Computed values

Crystal & System & Functional & Remark & Result \\
\hline
clean m-ZrO$_{2}$($\bar{1}$11) & surface Zr atom (bonded to 6 O, and to O of the adsorbate; 1.1 Å below the adsorbate-free surface's top heavy atom) beside intact adsorbed SiMe3(OMe), at a coverage of 0.75/nm² & r2SCAN ΔSCF on r2SCAN+rVV10 geometries & its lab check passed, but had no case like this; at best metastable, as a reacted form is lower; less sure for a transition metal in a compound & Zr 3d5/2 binding energy shift relative to the substrate peak 0.28 eV; Zr 3d5/2 BE shift from the substrate line (initial-state part only) 0.26 eV; final-state (screening) contribution to the Zr 3d5/2 binding energy shift from the substrate line 0.02 eV \\
AlN(10$\bar{1}$0) with one NH$_{2}$ on each surface Al atom and one H on each surface N atom & Zr atom (bonded to 4 Cl, and to 2 N of the surface) of intact adsorbed ZrCl4, at a coverage of 1.08/nm² & HSE06 ΔSCF on r2SCAN+rVV10 geometries & not checked against measurements; less sure for a transition metal in a compound & Zr 3d5/2 BE shift from Zr with 4 bonded Cl neighbors in ZrCl$_{4}$ vapor -3.15 eV \\
α-cristobalite SiO2(101) with 4.9 single silanols per nm² & Zr atom (in Cl2Zr; bonded to 2 Cl, and to 2 O of the surface) of the adsorbed product of the step O-H* + O-ZrCl3* → (O)2ZrCl2* + HCl (earlier: ZrCl4 binds at O-H and loses Cl as HCl), coverage 0.61 per nm² & r2SCAN ΔSCF on r2SCAN+rVV10 geometries & not checked against measurements; the product may have lower forms; less sure for a transition metal in a compound & Zr 3d5/2 BE shift from Zr with 4 bonded Cl neighbors in ZrCl$_{4}$ vapor -0.84 eV; initial-state contribution to the zirconium 3d5/2 chemical shift from zirconium with 4 bonded chlorine neighbours in ZrCl$_{4}$ vapour -0.40 eV; core-hole screening part of the Zr 3d5/2 CLS relative to Zr coordinated to 4 Cl in an isolated ZrCl$_{4}$ molecule -0.44 eV \\
hydroxylated monoclinic HfO$_{2}$ ($\bar{1}$11) facet with 2.3 terminal OH and 2.3 μ-OH groups per nm² & Zr atom (in C7H12NOZr; bonded to O, N and 5 C, and to 2 O of the surface) of the adsorbed product of the step O-Zr(C5H5)(NMe2)2* + H2O → O-Zr(C5H5)(NMe2)(OH)* + HNMe2 (earlier: ZrCp(NMe2)3 binds at O-H and loses NMe2 as HNMe2), at a coverage of 0.76/nm² & PBEsol ΔSCF on r2SCAN+rVV10 geometries & not checked against measurements; the product may have lower forms; less sure for a transition metal in a compound & Zr 3d5/2 core-level shift (CLS) vs. gas-phase CpZr(NMe2)3 Zr bonded to 3 N and 5 C 0.87 eV \\